Calculated properties

| Formula | Space group | System | Theory | Calculated surface band gap [eV] |
|---|---|---|---|---|
| Cs(C2HO4)(C2H2O4)·2H2O(10-1) surface | No. 2 | top layer half a layer of H, then O, half a layer of H and Cs | r²SCAN+rVV10 | 3.54 |
| rubidium zinc hydride (Rb2ZnH4) | No. 62 | (010)-oriented surface, top layer H, then Rb2ZnH2 | r²SCAN | 4.08 |
| silver zinc iodide (Ag2ZnI4) | No. 31 | (010)-oriented surface, top layer Ag2I2, then Zn | r²SCAN+rVV10 | 2.39 |
| orthorhombic SnWO4(010) surface | - | top layer half a layer of Sn, then O | r²SCAN | 1.54 |